Compound & Symmetry & Theory & Energy of formation [eV per atom] \\
\hline
monoclinic Si$_{7}$Ge & Cm & RPA@r2SCAN & 0.01 \\
tetragonal Au$_{3}$Ni & P4/mmm & PBEsol & 0.04 \\